{"compound": "Al2GeO5(0 0 1) surface", "space_group": "Cmcm", "system": "4.7 Å thin film", "method": "vdW-DF3-opt2", "ionization energy [eV]": 5.87}
{"compound": "CrRuFeGe", "space_group": "R3m", "system": "In substituting for Ge, 1 in 8", "method": "DFT-r2SCAN", "remark": "doubtful", "total magnetization of the cell [μB]": 0.384, "maximum local spin moment [μB]": 2.886}
{"compound": "RbCsAu4P2", "space_group": "F222", "method": "DFT-r2SCAN", "cell length a [Å]": 8.637, "b-axis lattice constant [Å]": 8.638, "unit cell dimension c [Å]": 14.12, "mass per unit volume [g/cm3]": 6.738, "nearest-neighbor distance averaged over all atoms [Å]": 2.709, "mean nearest-neighbour (NN) distance of phosphorus for a coordination number of 4 [Å]": 2.333}
{"compound": "Li2In4Bi2Se3S", "space_group": "C2", "method": "DFT-HSE06", "E_f [eV atom⁻¹]": -0.63}
{"compound": "ZrS2", "space_group": "R-3m", "method": "HSE06+D3", "atomic volume [A^3/atom]": 23.8}
{"compound": "Mn2FeSn", "space_group": "F-43m", "method": "DFT-HSE06", "remark": "doubtful: it includes the strain energy of another functional's geometry", "E_f [eV atom⁻¹]": 0.24}
{"compound": "La2PtSn2(0 1 0) surface", "space_group": "C2/m", "system": "4.6 Å thin film", "method": "rev-vdW-DF2", "remark": "doubtful: it includes the strain energy of another functional's geometry", "surface energy γ [J m-2]": 1.12}
{"compound": "Sc2N", "system": "(001) thin film, thickness ≈ 7 Å, Ga substituted for the outermost Sc", "method": "DFT (LDA)", "calculated bandgap energy [eV]": 0.00}